Computed values

AP-stacked bilayer ZrSe$_{2}$ along the sliding path from AbC AcB to AbC BaC, under -2% biaxial strain, stacking listed bottom to top, anions in uppercase by DFT (LDA) (remark: not checked against measurements; rough, as the gap is nearly or fully closed) => change in the electrostatic potential discontinuity, top-side minus bottom-side vacuum -62.9 mV, out-of-plane 2D switchable polarisation (magnitude of ΔP$_{z}$/2) 0.278 pC/m, interlayer slip barrier 11.33 meV per unit cell, E$_{barrier}$/A for interlayer sliding 0.990 meV/Å^2, peak interlayer shear stress τ$_{max}$ 240 MPa
bilayer of WSSe (S-W-Se from the bottom) on MoSSe (Se-Mo-S from the bottom) sliding from AbA BaB to AbA CbC stacking, stacking sequence read from the bottom up, capital letters denote anions, lattice-matched by strain by HSE06-D3(BJ) on r2SCAN+rVV10 geometries (remark: not checked against measurements) => change in the electrostatic potential discontinuity, top-side minus bottom-side vacuum 1.2 mV, out-of-plane 2D switchable polarisation (magnitude of ΔP$_{z}$/2) 0.005 pC/m
bilayer of MoSSe (S-Mo-Se from the bottom) on MoSe2 sliding from AbA BcB to AbA CaC stacking, stacking sequence read from the bottom up, capital letters denote anions, lattice-matched by strain by HSE06-D3(BJ) on r2SCAN+rVV10 geometries (remark: not checked against measurements) => change in the electrostatic potential discontinuity, top-side minus bottom-side vacuum 109.2 mV, out-of-plane 2D switchable polarisation (magnitude of ΔP$_{z}$/2) 0.484 pC/m
a parallel bilayer of WSe2 sliding from AbA BcB to AbA CaC stacking, at +2% biaxial strain, sites lettered from the bottom, anions in capitals by HSE06-D3(BJ) on r2SCAN+rVV10 geometries (remark: not checked against measurements) => change in the electrostatic potential discontinuity, top-side minus bottom-side vacuum 101.6 mV, out-of-plane 2D switchable polarisation (magnitude of ΔP$_{z}$/2) 0.450 pC/m
antiparallel bilayer of MoSe2 on WSe2 sliding from AbA BaB to AbA CbC stacking, stacking sequence read from the bottom up, capital letters denote anions, lattice-matched by strain by HSE06-D3(BJ) on r2SCAN+rVV10 geometries (remark: not checked against measurements) => change in the electrostatic potential discontinuity, top-side minus bottom-side vacuum 1.7 mV, out-of-plane 2D switchable polarisation (magnitude of ΔP$_{z}$/2) 0.008 pC/m
a parallel bilayer of BN sliding from Ab Bc to Ab Ca stacking, at -4% biaxial strain, sites lettered from the bottom, anions in capitals by HSE06-D3(BJ) on r2SCAN+rVV10 geometries (remark: not checked against measurements) => change in the electrostatic potential discontinuity, top-side minus bottom-side vacuum -179.3 mV, out-of-plane 2D switchable polarisation (magnitude of ΔP$_{z}$/2) 0.794 pC/m
AP-stacked bilayer HfSe$_{2}$ along the sliding path from AbC AcB to AbC BaC, under -2% biaxial strain, stacking listed bottom to top, anions in uppercase by optB86b-vdW (remark: not checked against measurements; rough, as the gap is nearly or fully closed) => change in the electrostatic potential discontinuity, top-side minus bottom-side vacuum -185.2 mV, out-of-plane 2D switchable polarisation (magnitude of ΔP$_{z}$/2) 0.820 pC/m
a bilayer of α-In2Se3 (fourfold side down) sliding from AbBcA BcCaB to AbBcA CaAbC stacking, sites lettered from the bottom, anions in capitals by optB86b-vdW (remark: not checked against measurements; rough, as the gap is nearly or fully closed; a layer's own planes slip at some shifts, so it may keep its form only by symmetry) => change in the electrostatic potential discontinuity, top-side minus bottom-side vacuum 14.2 mV, out-of-plane 2D switchable polarisation (magnitude of ΔP$_{z}$/2) 0.063 pC/m
R-stacked bilayer MoS$_{2}$ sliding from the AbA BcB to the AbA CaC configuration, site letters run upward through the stack, cations lowercase and anions uppercase by HSE06-D3(BJ) on r2SCAN+rVV10 geometries (remark: not checked against measurements) => change in the electrostatic potential discontinuity, top-side minus bottom-side vacuum 99.4 mV, out-of-plane 2D switchable polarisation (magnitude of ΔP$_{z}$/2) 0.440 pC/m
antiparallel bilayer of HfS2 on H-MoTe2 sliding from AbA BaC to AbA CbA stacking, stacking sequence read from the bottom up, capital letters denote anions, lattice-matched by strain by r2SCAN+rVV10 (remark: not checked against measurements; rough, as the gap is nearly or fully closed) => change in the electrostatic potential discontinuity, top-side minus bottom-side vacuum -59.5 mV, out-of-plane 2D switchable polarisation (magnitude of ΔP$_{z}$/2) 0.264 pC/m, interlayer binding energy (in AbA CbA stacking) 19.24 meV/Å², sliding barrier (out of AbA CbA stacking) 18.21 meV per unit cell, sliding barrier per area (out of AbA CbA stacking) 1.640 meV/Å², sliding barrier E$_{b}$ from the AbA BaC state 9.86 meV per unit cell